Simulation summary

RbLi2Ga2(BO3)3 (space group P2/c), at 600 K by r2SCAN → frequency at 50% cumulative lattice thermal conductivity 68 cm⁻¹
Th(AsO₄)F (space group #12), at T = 300 K by r2SCAN → frequency at 90% cumulative lattice thermal conductivity 157 cm⁻¹
Ni₂W(CN)₈ (space group #140), at T = 300 K by r2SCAN → frequency at 90% cumulative lattice thermal conductivity 268 cm⁻¹
Ba₂PbB₆O₁₂ (space group #167), at T = 300 K by r2SCAN → frequency at 50% cumulative lattice thermal conductivity 37 cm⁻¹, frequency at 90% cumulative lattice thermal conductivity 103 cm⁻¹
sulfospurrite (calcium sulphosilicate), at T = 300 K by r2SCAN → frequency at 50% cumulative lattice thermal conductivity 78 cm⁻¹
K2ScSi4O10F (space group I4/m), at 300 K by r2SCAN → frequency at 50% cumulative lattice thermal conductivity 98 cm⁻¹
SnO(SO₄) (space group #15), at T = 300 K by r2SCAN → frequency at 50% cumulative lattice thermal conductivity 66 cm⁻¹, frequency at 90% cumulative lattice thermal conductivity 230 cm⁻¹
Cs₂Al₂O(PO₄)₂ (space group #2), at T = 300 K by r2SCAN → frequency at 50% cumulative lattice thermal conductivity 98 cm⁻¹
KZn₂(BO₃)Cl₂ (space group #155), at T = 300 K by r2SCAN → frequency at 90% cumulative lattice thermal conductivity 143 cm⁻¹
KPuO₂(CO₃) (space group #194), at T = 300 K by r2SCAN → frequency at 90% cumulative lattice thermal conductivity 277 cm⁻¹
o-phosphorus(V) oxide, at T = 600 K by r2SCAN → frequency at 50% cumulative lattice thermal conductivity 140 cm⁻¹, frequency at 90% cumulative lattice thermal conductivity 496 cm⁻¹
Cr(BF4)2 (space group C2/c), at 300 K by r2SCAN+U → frequency at 90% cumulative lattice thermal conductivity 305 cm⁻¹
Ag3Sn2Si3P6 (space group I-43m), at 300 K by r2SCAN → frequency at 50% cumulative lattice thermal conductivity 39 cm⁻¹, frequency at 90% cumulative lattice thermal conductivity 221 cm⁻¹
SrGaH₅ (space group #62), at T = 300 K by r2SCAN → frequency at 90% cumulative lattice thermal conductivity 300 cm⁻¹
CuCrF6 (space group R-3), at 300 K by r2SCAN+U → frequency at 50% cumulative lattice thermal conductivity 91 cm⁻¹, frequency at 90% cumulative lattice thermal conductivity 200 cm⁻¹
Se₂S (space group #1), at T = 300 K by r2SCAN+rVV10 → frequency at 50% cumulative lattice thermal conductivity 30 cm⁻¹, frequency at 90% cumulative lattice thermal conductivity 122 cm⁻¹
Ca₄DyO(BO₃)₃ (space group #8), at T = 300 K by r2SCAN → frequency at 50% cumulative lattice thermal conductivity 74 cm⁻¹, frequency at 90% cumulative lattice thermal conductivity 268 cm⁻¹
strontium azide (Sr(N₃)₂) (space group #70), at T = 300 K by r2SCAN → frequency at 50% cumulative lattice thermal conductivity 56 cm⁻¹, frequency at 90% cumulative lattice thermal conductivity 143 cm⁻¹
LiH₂C₅O₄ (space group #2), at T = 300 K by r2SCAN → frequency at 90% cumulative lattice thermal conductivity 300 cm⁻¹
MnPtSnO₆ (space group #102), at T = 300 K by r2SCAN+U → frequency at 50% cumulative lattice thermal conductivity 88 cm⁻¹, frequency at 90% cumulative lattice thermal conductivity 171 cm⁻¹
Ca(N3)2 (space group Fddd), at 300 K by r2SCAN → frequency at 50% cumulative lattice thermal conductivity 91 cm⁻¹
lithium tartrate (C₄H₄Li₂O₆) (space group #20), at T = 300 K by r2SCAN+rVV10 → frequency at 90% cumulative lattice thermal conductivity 158 cm⁻¹
Cu₃GeO₂(PO₄)₂ (space group #11), at T = 600 K by r2SCAN → frequency at 50% cumulative lattice thermal conductivity 60 cm⁻¹, frequency at 90% cumulative lattice thermal conductivity 240 cm⁻¹
aluminum orthophosphate (AlPO₄) (space group #82), at T = 300 K by r2SCAN → frequency at 50% cumulative lattice thermal conductivity 87 cm⁻¹, frequency at 90% cumulative lattice thermal conductivity 198 cm⁻¹